Computed values

crystal; space group; system; functional; remark; result
YCu2O4; I41/a, no. 88; ε_biax = +3% in the (001) plane, all other strains zero; PBEsol; doubtful: the average over energy may be far from the value at the Fermi level itself, and can even change the other way; N(E) within ~0.4 eV of E_F 0.402 states/eV per atom
ordered NiSe1.5S0.5; C2/m, no. 12; -; r²SCAN+D3(BJ); -; N(E) within ~0.4 eV of E_F 0.445 states/eV per atom
In4Al2N5As; P3m1, no. 156; -; vdW-DF3-opt2; -; N(E) within ~0.4 eV of E_F 0.198 states/eV per atom
TiNb2AlC2; P63/mmc, no. 194; -; HSE06; -; N(E) within ~0.4 eV of E_F 0.231 states/eV per atom
Mg5Ag6Ga; Immm, no. 71; -; PBEsol; -; "N(E) within ~0.4 eV of E_F 0.263 states/eV per atom; polycrystalline shear modulus in the Voigt-Reuss-Hill approximation 28.87 GPa; VRH-averaged elastic modulus E 76.92 GPa; polycrystalline Poisson's ratio ν (Hill average) 0.332; polycrystalline longitudinal sound velocity 4.147 km s⁻¹; polycrystalline shear wave velocity 2.078 km s⁻¹"
Hf3TaAl2C2; P3m1, no. 156; -; LDA; -; N(E) within ~0.4 eV of E_F 0.319 states/eV per atom
Ir3Rh3Pt2Al8; Fmm2, no. 42; Fmm2 configuration, 57% heteroatomic pairs; rev-vdW-DF2; -; N(E) within ~0.4 eV of E_F 0.276 states/eV per atom
La4FeCuCo2Ge8; Cm, no. 8; under an applied pressure of 5 GPa; PBEsol; -; N(E) within ~0.4 eV of E_F 0.564 states/eV per atom
HfMn3Ga8; P3m1, no. 156; under an applied pressure of 1.5 GPa; BLYP; -; "N(E) within ~0.4 eV of E_F 0.489 states/eV per atom; near-E_F spin polarization -7.20 %; largest single-site spin moment (m_max) 3.540 Bohr magnetons"
Nb6MoRu; Cmmm; -; vdW-DF-cx; -; N(E) within ~0.4 eV of E_F 0.759 states/eV per atom
RhPdIn2; Pm-3m, no. 221; -; vdW-DF-C09; -; N(E) within ~0.4 eV of E_F 0.514 states/eV per atom
Co6LiZnGa4; I4/mmm, no. 139; -; r2SCAN; -; N(E) within ~0.4 eV of E_F 0.645 states/eV per atom